Simulation summary

DFT-HSE06 predicts that a neutral V_{Pd} center (site 1 of 4) in Bi2 Pd5 in P-1 (in the bismuth-rich limit, using a cell of 28 atoms) (remark: doubtful: it includes the strain energy of another functional's geometry) has a formation energy of 0.36 eV.